- gaseous ZrOBr2, name: dibromooxozirconium: ωB97X-D3(BJ) d(Zr–O) 1.717 Å, central atom–ligand distance d(Zr–Br) 2.521 Å, ∠Br–Zr–Br 127 °, Br-Zr-O bond angle 115 °
- Si2Cl6(ads) on clean Ir(111), adsorbed without dissociation, 0.98/nm²: r2SCAN+rVV10 (remark: at best metastable, as a reacted form is lower in r2SCAN+rVV10) shortest non-bonded adsorbate Cl to surface Ir distance 3.22 Å, maximum change in Si–Si bond length upon adsorption 0.035 Å, largest-magnitude change in Si-Cl bond length on adsorption (signed) 0.009 Å
- perovskite SrTiO3 supercell of 8 formula units with 1 Sr removed and 2 H added interstitially, lowest in energy of the configurations tested, no applied stress, space group Pm, referred to pseudocubic axes a ≤ b ≤ c: LDA (remark: the same calculation in r2SCAN+rVV10 missed its lab check; the cell is polar, so this may be a frozen ferroelectric's response; omits the quantum motion that keeps real SrTiO3 non-polar) soft-mode wavenumber along a 52 1/cm, ω_soft (E ∥ b) 62 1/cm, soft TO mode frequency for E ∥ c 96 1/cm, relative weight of the soft mode in the phonon part of the permittivity (E ∥ a) 0.15, soft-mode fraction of the ionic dielectric constant along b 0.10, ratio of the soft-mode dielectric strength to the ionic permittivity along c 0.14
- Ia-3 In2O3 with 9.5×10²⁰ Zr atoms/cm³ occupying 3.12% of the In positions, periodic array of neutral dopants, site beside 6 O, at the undoped r2SCAN lattice, site symmetry 2: r²SCAN (remark: not checked against measurements; another form is close in energy, and other methods may prefer it) avg. NN bond length at the Zr atom 2.121 Å, shortest bond length around Zr 2.069 Å, maximum nearest-neighbor (NN) distance d_max of Zr 2.199 Å, Zr offset from the regular lattice position 0.01 Å, avg. NN bond length of the replaced host atom (undoped) 2.189 Å, mean stress-free linear lattice strain 0.148 %
- aqueous-phase deprotonation [Zn(C2H7NO)(H2O)4]²⁺ → [Zn(C2H7NO)(OH)(H2O)]⁺ + H⁺ + 2 H2O, ligand, in any protonation state: ethanolamine: PBE0-D3(BJ)/SMD//B3LYP-D4 with 12 explicit outer waters (remark: the same calculation in ωB97M-V/SMD missed its lab check; the method's mean absolute error on like measurements is 2.2 log units) pKa (25 °C) 6.5
- orthorhombic TiSi (No. 62), F(i) diffusion: PBEsol on rescaled r2SCAN geometries (remark: not checked against measurements) activation barrier for 3D migration neglecting zero-point vibrational energy 1.55 eV, migration energy Em for three-dimensional diffusion including r2SCAN ZPE 1.54 eV
- LaCl3(10-10) slab, reaction La(acac)2* + Cl* + Hacac(g) → La(acac)3* + HCl(g) at a top La atom (originally bonded to 8 Cl), cell area 1.96 nm²: RPBE//r2SCAN+rVV10 (remark: not checked against measurements) ligand uptake energy (negative = exothermic) 1.18 eV
- amorphous In-Ga-Zn-O (In:Ga:Zn = 1:3:6), Zn atom (bonded to 4 O; 3.90 Å from the defect) at an O vacancy (charge +2; the missing O was bonded to 1 Ga and 3 Zn; nearest metals Ga at 2.1 Å, Zn at 2.4 Å, Zn at 2.4 Å, Zn at 2.6 Å and Zn at 2.9 Å): r²SCAN (remark: such values missed their lab check; a learned potential made the glass; includes a lasting rearrangement of the glass) ⁶⁷Zn quadrupolar coupling constant C_Q -32.5 MHz, asymmetry parameter η of the electric field gradient tensor 0.78
- [Zn(NO2)(H2O)4]+ in aqueous media, distorted octahedral, singlet, ligand bound by 2 O; ligand, in any protonation state: nitrite: B3LYP-D4/C-PCM with no outer waters shortest zinc–ligand oxygen bond distance 2.190 Å, longest bond length from Zn to the ligand's O 2.232 Å, shortest Zn–Ow bond distance 2.085 Å, longest Zn–O(aqua) distance 2.131 Å
- single Ir atom on freestanding monolayer 1H-MoSe2 with a V_Mo defect: RPBE on r2SCAN+rVV10 geometries (remark: the same calculation in r2SCAN+rVV10 missed its lab check) Eb at the lowest-energy site, relative to the free atom (positive = bound) 8.96 eV, saddle-point energy for passing through, measured from the free-atom limit -4.82 eV, energy at the most stable site relative to an adatom on the pristine sheet -6.77 eV, saddle-point energy for permeation through the sheet, relative to an adatom on the pristine sheet -2.63 eV
- amorphous In-Ga-Zn-O (In:Ga:Zn = 5:1:6), Zn atom (bonded to 4 O; 2.82 Å from the defect) at interstitial H (charge +1; as a hydroxyl; nearest metals Zn at 2.6 Å, Ga at 2.7 Å, Zn at 2.8 Å, Zn at 2.8 Å and In at 2.9 Å): r²SCAN (remark: such values missed their lab check; a learned potential made the glass) ⁶⁷Zn quadrupolar coupling constant C_Q 15.4 MHz, asymmetry parameter η of the electric field gradient tensor 0.33
- B at the Σ3 (111)[1-10] symmetric tilt grain boundary in fcc Rh, one solute atom per 0.75 nm²: PBEsol (remark: the same calculation in r2SCAN missed its lab check) solute binding energy at the most stable site relative to an interstitial site in bulk Rh, negative if bound 0.00 eV
- amorphous indium-gallium oxide (1:1 In:Ga), O atom (bonded to 2 In and 1 Ga at 1.82 to 2.14 Å), sample 2, generated by quenching, no defect introduced: r2SCAN with semicore states (remark: such values missed their lab check; a learned potential made the glass) ¹⁷O quadrupole coupling C_Q (eQV_zz/h) 5.73 MHz
- gaseous ZrMe3⁻, singlet, anion of: trimethylzirconium: ωB97X-D3(BJ) Zr Hirshfeld charge 0.12 e, Hirshfeld partial charge on each Me ligand -0.37 e
- Ga dangling bond (backed by three N) with added OH near the interface of SiO2 on the polar faces of GaN, at a depth of 0.7 Å in GaN, measured from interface 1 between its Ga face (0001) and SiO2: HSE06 (remark: one site in one model; the site was built around H, so may be tight; a lower structure may be missing; the defect moves or rebonds away from this site; not checked against measurements) Eb (positive if bound) relative to an isolated OH radical at fixed charge +1 3.26 eV, binding energy (positive if bound) relative to a free OH radical (Fermi level at the VBM of GaN) 5.85 eV, binding energy (positive if bound) relative to a free OH radical (Fermi level at mid-gap of GaN) 4.24 eV
- monoclinic Ga2O3, W(Ga) center, charge +2, spin 1/2, on the Ga site with 6 O at a mean 2.00 Å, about Cs symmetry, nucleus: Ga with 4 O at 1.81 to 1.93 Å, 3.4 Å from the atom with the most spin: HSE06 (remark: the isotropic part lacks core polarization) principal value of A(⁶⁹Ga) closest to zero 4.74 MHz, middle principal value of A(⁶⁹Ga) by magnitude 4.84 MHz, ⁶⁹Ga A-tensor eigenvalue of largest magnitude 6.03 MHz